Calculated properties

Task: estimate the HSE06 result for a film with its surfaces parallel to the (110) planes of TiTe4 (roughly 14 Å in thickness, outermost Te sites occupied by Se).
Answer: computed band gap 0.00 eV

Task: estimate the PET-OMat-S (machine-learned potential) result for the (10-10) surface of Fe5Sn in P-3m1 (3.5 Å film).
Answer: surface energy 2.07 J/m²

Q: What does r2SCAN give for a neutral Si vacancy (V_Si) in Hg2SiTe4 in I-42m (35-atom supercell, referenced to the pure elements)?
A: The defect formation energy is 3.02 eV.

Q: What does HSE06 give for the (110) Sc4PtIn3 surface in P4/mmm (d_slab = 6.8 Å) (remark: doubtful: it includes the strain energy of another functional's geometry)?
A: The surface energy is 1.06 J/m².